Simulation summary

MS0 gives Sr2Au2Sb in Immm (remark: doubtful: it includes the strain energy of another functional's geometry) a formation enthalpy of -0.8 eV per atom.
PBEsol gives BaCu$_{2}$P$_{4}$ in No. 70 a formation enthalpy of -0.3 eV per atom.